DFT results

| Formula | Space group | Method | Result |
|---|---|---|---|
| O10 Sr1 V4 | P-1, No. 2 | r²SCAN+U | electron DOS effective mass 9.8 m_e; conduction-band effective DOS at 300 K 7.7e+20 cm⁻³; energy separation to the next conduction band of the same spin 0.01 eV; energy separation to the opposite-spin conduction band minimum 0.18 eV; hole mass 5.3 m_e; density-of-states mass m<sub>d</sub>* for holes 6.5 m_e |
| Cs2NaSmI6 | Fm-3m | r²SCAN+rVV10 | distance between the nearest samarium and iodine atoms 3.04 angstrom; distance between the nearest sodium and iodine atoms 3.06 angstrom; distance between the nearest cesium and iodine atoms 4.31 angstrom |
| K3 Nd1 S6 Tb2 | C2/m, No. 12 | r²SCAN+rVV10 | mean net atomic charge of K from Bader analysis 0.80 e; mean net atomic charge of Nd from Bader analysis 1.96 e; mean net atomic charge of Tb from Bader analysis 1.96 e; mean net atomic charge of S from Bader analysis -1.38 e |
| CaIn3Bi4 | C2/m | r²SCAN+rVV10 | G-modulus 11.3 GPa; Young modulus 31.3 GPa; transverse contraction ratio 0.39; ρ 8.66 g/cm³; bulk modulus of elasticity 45.5 GPa; universal anisotropy index (5G_V/G<sub>R</sub> + K<sub>V</sub>/K<sub>R</sub> − 6) 1.8 |
| La3Rh2Zn2Si4 | Immm | r²SCAN | orbital-resolved DOS at E<sub>F</sub> for La 5d (eV⁻¹ per La atom) 0.91; orbital-resolved DOS at E<sub>F</sub> for La 4f (eV⁻¹ per La atom) 0.071; orbital-resolved DOS at E<sub>F</sub> for Rh 4d (eV⁻¹ per Rh atom) 0.41; orbital-resolved DOS at E<sub>F</sub> for Zn 3d (eV⁻¹ per Zn atom) 0.013; orbital-resolved DOS at E<sub>F</sub> for Si 3p (eV⁻¹ per Si atom) 0.22 |
| CdS2O3·2H2O | P21/c | r²SCAN+rVV10 | B<sub>0</sub> 34 GPa |
| I4 Rb2 Te1 | I4/mmm, No. 139 | r²SCAN+rVV10 | electron effective mass in the ab plane 0.34 m_e; m<sub>e</sub>*[001] 14 m_e |
| Hf3Sn | P63/mmc | r²SCAN | mean Bader basin volume V<sub>Bader</sub> of Hf 19.5 Å³; mean Bader basin volume V<sub>Bader</sub> of Sn 27.4 Å³ |
| Cu1 In3 Mg3 Rh2 | P-62m, No. 189 | r²SCAN | G-modulus 37.9 GPa; Young modulus 99.8 GPa; transverse contraction ratio 0.32; ρ 7.13 g/cm³; bulk modulus of elasticity 89.0 GPa; universal anisotropy index (5G_V/G<sub>R</sub> + K<sub>V</sub>/K<sub>R</sub> − 6) 0.15 |
| Ca1 Ge1 P1 Ru2 | I4mm, No. 107 | r²SCAN | ρλ product along the least favorable axis 17.1 ×10⁻¹⁶ Ω m² |
| La3 N4 Y1 | P2/c, No. 13 | r²SCAN shifted to the HSE06 gap | n(589 nm) at 33° from c 2.68; refractive index at 589 nm in a direction 53° from the a axis 2.75; RI at 589 nm (along b) 2.77 |
| Ag6 Au6 Sr1 | Immm, No. 71 | r²SCAN | avg. Im ε<sub>inter</sub> for λ from 800 to 2500 nm 36 |
| Mg3 O24 P6 V4 | P-1, No. 2 | r²SCAN+U | distance between the nearest phosphorus and oxygen atoms 1.49 angstrom; distance between the nearest vanadium and oxygen atoms 1.90 angstrom; distance between the nearest magnesium and oxygen atoms 1.99 angstrom |
| K2Ag2NpSe4 | C2/m | HSE06 | computed E<sub>g</sub> 1.37 eV |
| Ag2 B1 In1 S4 | I-4, No. 82 | r²SCAN | mean Bader basin volume V<sub>Bader</sub> of Ag 21.4 Å³; mean Bader basin volume V<sub>Bader</sub> of In 18.4 Å³; mean Bader basin volume V<sub>Bader</sub> of B 3.9 Å³; mean Bader basin volume V<sub>Bader</sub> of S 24.2 Å³ |
| Ba6As2SeS | P21/c | r²SCAN+rVV10 | mean Bader basin volume V<sub>Bader</sub> of Ba 34.4 Å³; mean Bader basin volume V<sub>Bader</sub> of As 50.5 Å³; mean Bader basin volume V<sub>Bader</sub> of Se 40.2 Å³; mean Bader basin volume V<sub>Bader</sub> of S 35.0 Å³ |
| TlSrPuBr6 | P-31c | r²SCAN+rVV10 shifted to the HSE06 gap | n(E ⊥ c) at 589 nm 1.79; refractive index n in the crystallographic c direction at λ = 589 nm 1.77 |
| Tb3 Zn11 | Immm, No. 71 | r²SCAN | optical reflectivity R at 450 nm 58 %; optical reflectivity R at 550 nm 55 %; optical reflectivity R at 633 nm 63 %; optical reflectivity R at 650 nm 63 % |
| Mg5In | Cm | r²SCAN | volume per atom 22.6 Å³ per atom |
| Gd2 O15 W4 | P2<sub>1</sub>/c, No. 14 | r²SCAN | effective hole mass parallel to a 5.2 m_e; effective hole mass along the ab-plane normal 28 m_e |
| MgCN2 | P63/mmc | r²SCAN shifted to the HSE06 gap | refractive index n (λ → ∞) 1.86; electronic dielectric constant 3.47; n(589 nm) 1.90; optical birefringence (λ → ∞) 0.683; double refraction for 589 nm light 0.732; Abbe number 39 |
| Hf1 Pt1 Zr1 | Pnma, No. 62 | r²SCAN | imaginary dielectric function ε<sub>2</sub> (interband only) at 0.5 eV 46; imaginary dielectric function ε<sub>2</sub> (interband only) at 0.75 eV 39; imaginary dielectric function ε<sub>2</sub> (interband only) at 1 eV 33; imaginary dielectric function ε<sub>2</sub> (interband only) at 1.25 eV 30; imaginary dielectric function ε<sub>2</sub> (interband only) at 1.5 eV 23; imaginary dielectric function ε<sub>2</sub> (interband only) at 2 eV 20 |
| Co1 O12 Re2 Sr4 | R-3m, No. 166 | r²SCAN+U | paramagnetic Curie temperature θ<sub>p</sub> -3.1 K |
| Co1 Ga4 Ru1 Sc3 | P-6, No. 174 | r²SCAN | slope of ln(magnetic moment) vs. ln(volume) 2.72; bulk modulus of elasticity 112 GPa |